Computed values

* fluorinated (111)-oriented slab of bixbyite In2O3 with 3.4 × 10¹⁴ fluorine atoms per cm², ligand transfer F* + SiCl3(CH3) → Cl* + SiFCl2(CH3), which hands Cl to a top In atom (originally bonded to 3 O and 3 F), lateral cell area of 1.78 nm²: r2SCAN+rVV10 length of the new Cl-In bond in the product 2.62 Å